Computed values

K₃Bi₃NpS₈ (space group No. 166); r2SCAN+rVV10; electron effective mass 12.00 mₑ